DFT results

compound; symmetry; theory; result
Ba4IrPb12; Im-3m; DFT-PBEsol; bulk modulus 45 GPa
(010) HgZn34PtTe36 surface; Cm; PET-MAD; adsorption energy of whole H2 by a learned potential, which relaxed the structures -0.06 eV